Computed values

Crystal & Case & Method & Remark & Mean static relative permittivity at constant strain & out-of-plane static k value at fixed strain (4-fold axis perpendicular to the film plane) & Lowest principal static dielectric constant at constant strain & Intermediate principal value of the clamped static dielectric tensor & Largest principal low-frequency dielectric constant, clamped (fixed strain) \\
\hline
tetragonal (P42/nmc) ZrO2 with Sc on 6.25% of the cation sites and compensating vacancies on 1.56% of the O sites & clamped to the polar phase's (001) plane at -3% biaxial strain, in its own lowest orientation, one quasi-random Zr30Sc2O63 cell & DFT (LDA) & the same calculation in r2SCAN+rVV10 missed its lab check & 32.3 & 20.9 & 20.9 & 35.4 & 40.7 \\